* cobalt silicide Co3Si (space group P6_3/mmc), substitutional Pb on the Co site (PbCo), substitution level 1/18: DFT-LDA (remark: doubtful: it includes the strain energy of another functional's geometry) substitution energy 3.92 eV
* titanium nitride Ti6N (space group C2/m), substitutional W on the Ti site (WTi), substitution level 1/24: DFT (r2SCAN) substitution energy 0.78 eV
* Ga2AlAs3 (space group R3), Ge substituting for Al (site 1 of 2), 1 in 8: N12 (remark: doubtful: it includes the strain energy of another functional's geometry) substitution energy 1.25 eV
* AsP3 (space group R3), Sb substituting for As, 1 in 18: hybrid DFT (HSE06) (remark: doubtful: it includes the strain energy of another functional's geometry) substitution energy 0.24 eV